Simulation summary

formula & symmetry & system & functional & calculated smallest valence-to-conduction band gap at the same k-point [eV] & measured \\
\hline
Sc4Al3N7 & R-3m & +2% biaxial strain in the (0001) plane, other dimensions held & r2SCAN & 2.092 & - \\
CaCdCo4O8 & F-43m & at p = 5 GPa & HSE06 & 3.746 & - \\
3C-SiC & F-43m & uniaxial ε_[001] = +2.4%, ε⊥ = 0 & GW (G0W0 from PBE) & 5.543 & unstrained SiC (cubic, F-43m): smallest direct gap = 6.0 eV (300 K) \\
LiAsF6 & R-3 & uniaxial strain ε = -2% along [11-20] & PBEsol & 5.036 & - \\